conversion of the ring species cyclo[C(CH<sub>3</sub>)(O)CHCHCHCH]* to cyclo[C(CH<sub>3</sub>)(O)CHCCHCH]* with release of H* onto Rh(100) | harmonic transition-state theory on optB88-vdW//rev-vdW-DF2 (remark: the same calculation in rev-vdW-DF2 missed its lab check on barriers) | log₁₀ of the forward rate constant k<sub>f</sub> (s⁻¹) at 200 °C: 4.3 | log₁₀ of the forward rate constant k<sub>f</sub> (s⁻¹) at 300 °C: 5.9 | log₁₀ of the forward rate constant k<sub>f</sub> (s⁻¹) at 400 °C: 7.0 | lg(k<sub>rev</sub>/s⁻¹) at 300 °C, site-normalised, unit coverages: 9.0
reaction Ti(CH3CH(CH3)O)4* → Ti(CH3CH(CH2)O)(CH3CH(CH3)O)3* + H* on Si/Ti-terminated C54-TiSi2(131) (axes a < b < c) | harmonic transition-state theory on r²SCAN+rVV10//rev-vdW-DF2 (remark: the same calculation in rev-vdW-DF2 missed its lab check on barriers) | log₁₀ of the forward rate constant k<sub>f</sub> (s⁻¹) at 200 °C: -1.4 | log₁₀ of the forward rate constant k<sub>f</sub> (s⁻¹) at 300 °C: 0.9 | log₁₀ of the forward rate constant k<sub>f</sub> (s⁻¹) at 400 °C: 2.6 | lg(k<sub>rev</sub>/s⁻¹) at 300 °C, site-normalised, unit coverages: 2.7 | log10 of the reaction probability per gas-surface collision at 300 °C: 0.0
Ta(CH<sub>3</sub>)<sub>3</sub>(NH)Cl<sub>2</sub>* decomposition to Ta(CH<sub>3</sub>)<sub>3</sub>Cl<sub>2</sub>* and NH* over the N-terminated (10-11) facet of epsilon-TaN | harmonic transition-state theory on optB88-vdW//rev-vdW-DF2 (remark: the same calculation in rev-vdW-DF2 missed its lab check on barriers; no saddle, and the path may rise further) | log₁₀ of the forward rate constant k<sub>f</sub> (s⁻¹) at 200 °C: -6.6 | log₁₀ of the forward rate constant k<sub>f</sub> (s⁻¹) at 300 °C: -3.1 | log₁₀ of the forward rate constant k<sub>f</sub> (s⁻¹) at 400 °C: -0.7 | lg(k<sub>rev</sub>/s⁻¹) at 300 °C, site-normalised, unit coverages: -14.1
the reaction cyclo[CH(SiI3)CHCHCHCH]* → (Cp)* + SiI3* on Co/Si-terminated CoSi2(110) | harmonic transition-state theory on RPBE//rev-vdW-DF2 | log₁₀ of the forward rate constant k<sub>f</sub> (s⁻¹) at 200 °C: 4.7 | log₁₀ of the forward rate constant k<sub>f</sub> (s⁻¹) at 300 °C: 6.5 | log₁₀ of the forward rate constant k<sub>f</sub> (s⁻¹) at 400 °C: 7.7 | lg(k<sub>rev</sub>/s⁻¹) at 300 °C, site-normalised, unit coverages: -1.9 | log10 of the reaction probability per gas-surface collision at 300 °C: -15.2
elementary step Ru(CH<sub>2</sub>CHCHCH<sub>2</sub>)(CO)<sub>3</sub>* → Ru(CH<sub>2</sub>CHCHCH<sub>2</sub>)(CO)<sub>2</sub>* + CO* on Ru(0001) at an H precoverage of 10.1 nm⁻², surface cell area 1.59 nm² | harmonic transition-state theory on RPBE//rev-vdW-DF2 (remark: a ligand is bound by another atom than usual; the search may have missed a lower arrangement of the layer; may be too fast, as any rise to the separated fragments isn't counted) | log₁₀ of the forward rate constant k<sub>f</sub> (s⁻¹) at 200 °C: 10.1 | log₁₀ of the forward rate constant k<sub>f</sub> (s⁻¹) at 300 °C: 10.6 | log₁₀ of the forward rate constant k<sub>f</sub> (s⁻¹) at 400 °C: 11.0
Al(CH<sub>3</sub>)<sub>3</sub>I_ads + Cu_ads → Al(CH<sub>3</sub>)<sub>2</sub>I_ads + Cu(CH<sub>3</sub>)_ads on the η2-CuAl(001) surface (axes b < c < a) terminated by both Al and Cu | harmonic transition-state theory on RPBE//rev-vdW-DF2 (remark: the barrier may be too low, as DFT didn't follow the whole path) | lg(k<sub>f</sub>/s⁻¹) at 200 °C, site-normalised, unit coverages: 9.2 | lg(k<sub>f</sub>/s⁻¹) at 300 °C, site-normalised, unit coverages: 9.9 | lg(k<sub>f</sub>/s⁻¹) at 400 °C, site-normalised, unit coverages: 10.4 | lg(k<sub>rev</sub>/s⁻¹) at 300 °C, site-normalised, unit coverages: 4.8
reaction (Cp)* → cyclo[CCHCHCHCH]* + H* on Al/Cu-terminated θ-CuAl2(101) | harmonic transition-state theory on RPBE//rev-vdW-DF2 | log₁₀ of the forward rate constant k<sub>f</sub> (s⁻¹) at 200 °C: -0.1 | log₁₀ of the forward rate constant k<sub>f</sub> (s⁻¹) at 300 °C: 2.2 | log₁₀ of the forward rate constant k<sub>f</sub> (s⁻¹) at 400 °C: 3.8 | lg(k<sub>rev</sub>/s⁻¹) at 300 °C, site-normalised, unit coverages: 4.4
surface reaction IrF<sub>6</sub>(ads) → IrF<sub>5</sub>(ads) + F(ads) on Al/Ir-terminated IrAl(110) with 15.6 Ir adatoms per nm², surface cell area 1.02 nm² | harmonic transition-state theory on r²SCAN+rVV10//rev-vdW-DF2 (remark: the same calculation in rev-vdW-DF2 missed its lab check on clean surfaces' barriers; DFT didn't follow the whole path; may be too fast, as any rise to the separated fragments isn't counted) | log₁₀ of the forward rate constant k<sub>f</sub> (s⁻¹) at 200 °C: 8.3 | log₁₀ of the forward rate constant k<sub>f</sub> (s⁻¹) at 300 °C: 9.0 | log₁₀ of the forward rate constant k<sub>f</sub> (s⁻¹) at 400 °C: 9.5 | log10 of the reaction probability per gas-surface collision at 300 °C: 0.0
the reaction H2O* → OH* + H* on Ir(211) precovered with 1.6 (Cp) per nm², 1.82 nm² cell | harmonic transition-state theory on RPBE//rev-vdW-DF2 | log₁₀ of the forward rate constant k<sub>f</sub> (s⁻¹) at 200 °C: 8.4 | log₁₀ of the forward rate constant k<sub>f</sub> (s⁻¹) at 300 °C: 9.1 | log₁₀ of the forward rate constant k<sub>f</sub> (s⁻¹) at 400 °C: 9.6 | lg(k<sub>rev</sub>/s⁻¹) at 300 °C, site-normalised, unit coverages: 3.2
H loss from Ni(CH<sub>2</sub>CHCH<sub>2</sub>)<sub>2</sub>* to give Ni(CH<sub>2</sub>CHCH<sub>2</sub>)(CH<sub>2</sub>CCH<sub>2</sub>)* and H* on the Si-terminated (111) facet of NiSi<sub>2</sub> already carrying 15.6 Ni adatoms per nm², surface cell area 1.15 nm² | harmonic transition-state theory on optB88-vdW//rev-vdW-DF2 (remark: the same calculation in rev-vdW-DF2 missed its lab check on clean surfaces' barriers; an adsorbed state may be short-lived; may be too fast, as any rise to the separated fragments isn't counted) | log₁₀ of the forward rate constant k<sub>f</sub> (s⁻¹) at 200 °C: 4.0 | log₁₀ of the forward rate constant k<sub>f</sub> (s⁻¹) at 300 °C: 5.5 | log₁₀ of the forward rate constant k<sub>f</sub> (s⁻¹) at 400 °C: 6.6
reaction H2* → 2 H* on Al-terminated RuAl(100) precovered with 20.5 H per nm², surface cell area 1.07 nm² | harmonic transition-state theory on r²SCAN+rVV10//rev-vdW-DF2 (remark: the same calculation in rev-vdW-DF2 missed its lab check on clean surfaces' barriers) | log₁₀ of the forward rate constant k<sub>f</sub> (s⁻¹) at 200 °C: -3.9 | log₁₀ of the forward rate constant k<sub>f</sub> (s⁻¹) at 300 °C: -1.1 | log₁₀ of the forward rate constant k<sub>f</sub> (s⁻¹) at 400 °C: 0.9 | lg(k<sub>rev</sub>/s⁻¹) at 300 °C, site-normalised, unit coverages: 4.2 | log10 of the reactive uptake coefficient at 300 °C, excluding site blocking by the layer: -11.7
SiH<sub>2</sub>I<sub>2</sub>* → SiHI<sub>2</sub>* + H* over Si-terminated tetragonal WSi<sub>2</sub>(112) in the presence of 4.8 CH<sub>3</sub> per nm², surface cell area 1.24 nm² | harmonic transition-state theory on optB88-vdW//rev-vdW-DF2 (remark: the same calculation in rev-vdW-DF2 missed its lab check on clean surfaces' barriers; the surface itself rearranges; the layer rearranges into a higher form than its reference, and a lower one may exist) | log₁₀ of the forward rate constant k<sub>f</sub> (s⁻¹) at 200 °C: 2.0 | log₁₀ of the forward rate constant k<sub>f</sub> (s⁻¹) at 300 °C: 3.9 | log₁₀ of the forward rate constant k<sub>f</sub> (s⁻¹) at 400 °C: 5.2 | lg(k<sub>rev</sub>/s⁻¹) at 300 °C, site-normalised, unit coverages: 2.7 | log10 of the reactive uptake coefficient at 300 °C, excluding site blocking by the layer: -9.3
reaction Si3H8* → SiH3SiH2* + SiH3* on Ni-terminated δ-Ni2Si(100) (axes b < a < c) precovered with 5.7 CO per nm², surface cell area 1.05 nm² | harmonic transition-state theory on rev-vdW-DF2 (remark: this method missed its lab check on clean surfaces' barriers; the layer rearranges into a higher form than its reference, and a lower one may exist; it may split as it lands; the barrier may be too high, as the path starts above the reactants' lowest state) | log₁₀ of the forward rate constant k<sub>f</sub> (s⁻¹) at 200 °C: 1.7 | log₁₀ of the forward rate constant k<sub>f</sub> (s⁻¹) at 300 °C: 3.4 | log₁₀ of the forward rate constant k<sub>f</sub> (s⁻¹) at 400 °C: 4.6
cleavage of adsorbed SiN(CH<sub>3</sub>)<sub>2</sub> into adsorbed N(CH<sub>3</sub>)<sub>2</sub> and one Si adatom on the (Si,Ti)-terminated (0001) face of Ti<sub>5</sub>Si<sub>3</sub> | harmonic transition-state theory on RPBE//rev-vdW-DF2 (remark: the program warned about an electronic state) | log₁₀ of the forward rate constant k<sub>f</sub> (s⁻¹) at 200 °C: 5.0 | log₁₀ of the forward rate constant k<sub>f</sub> (s⁻¹) at 300 °C: 6.5 | log₁₀ of the forward rate constant k<sub>f</sub> (s⁻¹) at 400 °C: 7.6 | lg(k<sub>rev</sub>/s⁻¹) at 300 °C, site-normalised, unit coverages: 6.7
reaction Co(iPr-amd)2* → Co(iPr-amd)* + iPr-amd* on Co/Si-terminated CoSi(100) precovered with 5.1 Cl per nm², 1.56 nm² cell, iPr-amd: N,N'-diisopropylacetamidinate | harmonic transition-state theory on r²SCAN+rVV10//rev-vdW-DF2 (remark: the same calculation in rev-vdW-DF2 missed its lab check on clean surfaces' barriers; the energy of spin polarization is rev-vdW-DF2's; includes a transfer of charge that depends on the cell, and is probably overstated; the surface itself rearranges; the layer rearranges into a higher form than its reference, and a lower one may exist; a lower path may have been missed; no saddle was found on the path; the slab's lower magnetic state isn't used; may be too fast, as any rise to the separated fragments isn't counted; may be off by tenths of an eV, from the treatment of spin; may be bound too weakly, as this method favours another spin) | log₁₀ of the forward rate constant k<sub>f</sub> (s⁻¹) at 200 °C: -9.5 | log₁₀ of the forward rate constant k<sub>f</sub> (s⁻¹) at 300 °C: -6.5 | log₁₀ of the forward rate constant k<sub>f</sub> (s⁻¹) at 400 °C: -4.4
reaction cyclo[C(CH3)N(CH3)SiHN(CH3)]* → SiHN(C(CH3)(NCH3))(CH3)* on Ni/Si-terminated NiSi(010) (axes b < a < c) | harmonic transition-state theory on optB88-vdW//rev-vdW-DF2 (remark: the same calculation in rev-vdW-DF2 missed its lab check on barriers) | log₁₀ of the forward rate constant k<sub>f</sub> (s⁻¹) at 200 °C: 12.2 | log₁₀ of the forward rate constant k<sub>f</sub> (s⁻¹) at 300 °C: 12.4 | log₁₀ of the forward rate constant k<sub>f</sub> (s⁻¹) at 400 °C: 12.5 | log10 k<sub>r</sub> (s⁻¹) for the reverse reaction at 300 °C: 11.2
reaction Si(CH3)3(OCH(CH2N(CH3)2)(CH3))* → dmap* + Si(CH3)3* on Cu(111), dmap: 1-dimethylamino-2-propoxide | harmonic transition-state theory on RPBE//rev-vdW-DF2 (remark: the reactant is unbound in this method, so this means little) | log₁₀ of the forward rate constant k<sub>f</sub> (s⁻¹) at 200 °C: -14.8 | log₁₀ of the forward rate constant k<sub>f</sub> (s⁻¹) at 300 °C: -10.3 | log₁₀ of the forward rate constant k<sub>f</sub> (s⁻¹) at 400 °C: -7.1
Hf(NH<sub>3</sub>)F<sub>4</sub>* dissociation to Hf(NH<sub>3</sub>)F<sub>3</sub>* + F* on the HfN(100) surface exposing both Hf and N | harmonic transition-state theory on rev-vdW-DF2 (remark: this method missed its lab check on barriers) | log₁₀ of the forward rate constant k<sub>f</sub> (s⁻¹) at 200 °C: -1.4 | log₁₀ of the forward rate constant k<sub>f</sub> (s⁻¹) at 300 °C: 0.8 | log₁₀ of the forward rate constant k<sub>f</sub> (s⁻¹) at 400 °C: 2.4 | lg(k<sub>rev</sub>/s⁻¹) at 300 °C, site-normalised, unit coverages: 6.4
splitting of chemisorbed CH<sub>3</sub>F into adsorbed CH<sub>3</sub> and a fluorine adatom on Si-terminated Mo<sub>5</sub>Si<sub>3</sub>(110) | harmonic transition-state theory on rev-vdW-DF2 (remark: this method missed its lab check on barriers; a structure isn't fully relaxed) | log₁₀ of the forward rate constant k<sub>f</sub> (s⁻¹) at 200 °C: 5.8 | log₁₀ of the forward rate constant k<sub>f</sub> (s⁻¹) at 300 °C: 7.0 | log₁₀ of the forward rate constant k<sub>f</sub> (s⁻¹) at 400 °C: 7.8 | lg(k<sub>rev</sub>/s⁻¹) at 300 °C, site-normalised, unit coverages: -8.4 | log10 of the reaction probability per gas-surface collision at 300 °C: -5.5
Al(C<sub>2</sub>H<sub>5</sub>)<sub>3</sub>I* dissociation to Al(C<sub>2</sub>H<sub>5</sub>)<sub>3</sub>* + I* on the (110) face of Al-terminated D0₂₃ (ZrAl3-type) ZrAl<sub>3</sub> | harmonic transition-state theory on optB88-vdW//rev-vdW-DF2 (remark: the same calculation in rev-vdW-DF2 missed its lab check on barriers; only an estimate, as no saddle converged) | log₁₀ of the forward rate constant k<sub>f</sub> (s⁻¹) at 200 °C: 5.1 | log₁₀ of the forward rate constant k<sub>f</sub> (s⁻¹) at 300 °C: 6.4 | log₁₀ of the forward rate constant k<sub>f</sub> (s⁻¹) at 400 °C: 7.3 | lg(k<sub>rev</sub>/s⁻¹) at 300 °C, site-normalised, unit coverages: 4.5
AlH(CH<sub>3</sub>)* → AlH* + CH<sub>3</sub>* on Al-terminated NiAl(100) | harmonic transition-state theory on rev-vdW-DF2 (remark: this method missed its lab check on barriers) | log₁₀ of the forward rate constant k<sub>f</sub> (s⁻¹) at 200 °C: 4.8 | log₁₀ of the forward rate constant k<sub>f</sub> (s⁻¹) at 300 °C: 6.0 | log₁₀ of the forward rate constant k<sub>f</sub> (s⁻¹) at 400 °C: 6.9 | lg(k<sub>rev</sub>/s⁻¹) at 300 °C, site-normalised, unit coverages: 4.0
the reaction HfBr* + H* → Hf* + HBr* on Si-terminated HfSi(210) (axes b < c < a) | harmonic transition-state theory on r²SCAN+rVV10//rev-vdW-DF2 (remark: the same calculation in rev-vdW-DF2 missed its lab check on barriers; no saddle, and the path may rise further) | lg(k<sub>f</sub>/s⁻¹) at 200 °C, site-normalised, unit coverages: -16.5 | lg(k<sub>f</sub>/s⁻¹) at 300 °C, site-normalised, unit coverages: -11.1 | lg(k<sub>f</sub>/s⁻¹) at 400 °C, site-normalised, unit coverages: -7.3 | lg(k<sub>rev</sub>/s⁻¹) at 300 °C, site-normalised, unit coverages: 11.7
Mo(NH<sub>2</sub>)(PF<sub>3</sub>)* dissociation to Mo(NH<sub>2</sub>)* + PF<sub>3</sub>* on β-Mo<sub>2</sub>N(001) (Mo/N termination) | harmonic transition-state theory on optB88-vdW//rev-vdW-DF2 (remark: the same calculation in rev-vdW-DF2 missed its lab check on barriers; further bonds break past the saddle) | log₁₀ of the forward rate constant k<sub>f</sub> (s⁻¹) at 200 °C: 8.5 | log₁₀ of the forward rate constant k<sub>f</sub> (s⁻¹) at 300 °C: 9.3 | log₁₀ of the forward rate constant k<sub>f</sub> (s⁻¹) at 400 °C: 9.8 | lg(k<sub>rev</sub>/s⁻¹) at 300 °C, site-normalised, unit coverages: 13.1
reaction MoO<sub>2</sub>Br<sub>2</sub>* + SiI<sub>3</sub>* → MoO<sub>2</sub>Br* + SiBrI<sub>3</sub>* on Si-terminated hexagonal MoSi<sub>2</sub>(10-11) | harmonic transition-state theory on optB88-vdW//rev-vdW-DF2 (remark: the same calculation in rev-vdW-DF2 missed its lab check on barriers; the surface itself rearranges; an adsorbate has partly split; close to its periodic image, so may depend on the cell's size; further bonds break past the saddle) | lg(k<sub>f</sub>/s⁻¹) at 200 °C, site-normalised, unit coverages: 0.9 | lg(k<sub>f</sub>/s⁻¹) at 300 °C, site-normalised, unit coverages: 2.9 | lg(k<sub>f</sub>/s⁻¹) at 400 °C, site-normalised, unit coverages: 4.3